Calculated properties

At the SCAN level, Y2InAlO6 (R3) (remark: doubtful: it includes the strain energy of another functional's geometry) shows a ΔH_mix relative to Y3AlO6 (R3) and In3AlO6 (R3) of -28.13 meV per atom.